Computed values

Task: estimate the r2SCAN meta-GGA result for Bi diffusion in bulk fcc Cu (remark: this method missed its lab check).
Answer: migration barrier of the pair of substitutional Bi and a vacancy on Cu sites 0.91 eV